Simulation summary

Crystal; System; Theory; Remark; Result
reaction Co(CH2CHCH2)* → Co* + CH2CHCH2* on Si-terminated CoSi2(111) precovered with 16.1 Si per nm²; 1.12 nm² cell; RPBE//rev-vdW-DF2; -; "forward activation barrier from the adsorbed reactant 0.96 eV; reverse barrier height, E_b,rev, from products at infinite separation on the surface 0.49 eV; transition-state destabilisation relative to the clean surface, both energies referenced to the gas (positive = less stable) 0.52 eV"
densified non-crystalline SiO₂; reaction Si-O + HF → Si-F + H-O of one molecule with one Si-O bond, at one 1.63 Å bond picked as typical, with the attacked Si bonded to 4 O, and the leaving O to 2 Si at an angle of 148° to the bond, in the product; r2SCAN+rVV10; the glass is a bond-switching model; "internuclear distance r between the attacked silicon and the leaving oxygen 2.73 Å; distance of the molecule's fluorine atom from the attacked silicon atom 1.60 Å; internuclear distance r from the transferred H to the F of the attacking molecule 2.32 Å; separation between the departing oxygen and the hydrogen being transferred 0.98 Å"